DFT results

Crystal; Symmetry; System; Functional; Remark; Result
α-Al2O3; R-3c; Ca on Al's site next to Ca on Al's site; PBE0; the host may rearrange around Ca_Al–Ca_Al(+1); pair binding energy ((Ca_Al–Ca_Al)¹⁺ from Ca_Al⁰ + Ca_Al¹⁺, positive means attraction) 1.02 eV
Zn2VN3; Cmc21; vacant N site, site 8b at 0.15 0.18 0.39; r2SCAN with HSE06 band edges; -; "E_ZPL (electron capture, initial charge +2) 1.55 eV; reorganisation energy λ for electron capture by a centre of charge +2 0.72 eV; avg. phonon energy (e⁻ capture at q = +2) 30 meV; S (Huang–Rhys, lower bound) for e⁻ capture at q = +2 24.0; classical electron capture barrier ΔE_b (initial charge +2) 0.24 eV; luminescence band maximum for radiative capture of an electron by the defect with charge +2 0.83 eV"
Fe2O(SO4)2; C2/m; (11-1) surface, ending in O (out of OS) over O, S (out of OS) and O, from the bulk band edges; HSE06 hybrid DFT; -; ionization potential 10.47 eV
BaAg2In5 (011); Immm; outermost layer In, subsurface Ag; r2SCAN meta-GGA; -; E_vac − E_F 4.30 eV